AlGaN₂(010) [Pmc2₁] [wurtzite (10-10)]/NiWO₄(010) [P2/c] / r2SCAN+rVV10 with HSE06 band edges / barrier height for holes going from the film to the substrate 1.29 eV / barrier height for electrons going from the substrate to the film 1.79 eV
FePd(001) [P4/mmm] on ZrGe₂(010) [Cmcm] / r2SCAN+rVV10 / separation work 4.50 J/m2 / smallest cross-interface atomic separation 2.51 Å / Φ(film) − Φ(substrate) 0.157 eV
Ba₂ZrS₄(001) [I4/mmm]/SiO₂(011̄1) [P3₂21] / r2SCAN+rVV10 with HSE06 band edges / barrier height for holes going from the film to the substrate 1.85 eV / barrier height for electrons going from the substrate to the film -4.65 eV
interface of Ge₀.₃₁₂₅Si₀.₆₈₇₅ with Ge₀.₈₄₃₇₅Si₀.₁₅₆₂₅ on a (001) Si substrate / HSE06 + spin-orbit coupling / barrier height for electrons going from the first layer to the second layer 0.212 eV / barrier height for holes going from the first layer to the second layer -0.556 eV / theoretical bandgap of the first layer 0.896 eV / theoretical bandgap of the second layer 0.552 eV
C2/c SrSiO3(10-1) on R-3m Sb2Te3(0001) / r2SCAN+rVV10 with HSE06 band edges / barrier height for holes going from the film to the substrate -3.32 eV / barrier height for electrons going from the substrate to the film 2.93 eV
film of HfGe₂ on InAs(001) / r2SCAN with HSE06 band edges (remark: this method failed a lab check: a barrier's change between two contacts on one III–V crystal; this method failed a lab check: a barrier's change between two nitrides or other such compounds on Si or Ge) / E_c − E_F at the interface -0.323 eV / E_F − E_v at the interface 0.572 eV
SrCaAl4 [F-43m] / DFT-r2SCAN / E_form -0.31 eV per atom
Ag(111) [Fm3̄m] deposited on BeSe(111)A [F4̄3m], lattice match 3 / r2SCAN+rVV10 with HSE06 band edges (remark: this method failed a lab check: a barrier's change between two metals on one substrate) / E_c − E_F at the interface 1.72 eV / E_F − E_v at the interface 1.61 eV